Crystal & Space group & Functional & Remark & Result \\
\hline
Hf$_2$V$_2$C$_3$ & C2/m & MACE-MPA-0 (machine-learned potential) & without LO-TO splitting & top optical phonon 665 cm⁻¹ \\
Ru3CoNi4 & P4/mmm & PBEsol & - & theoretical band gap 0.00 eV \\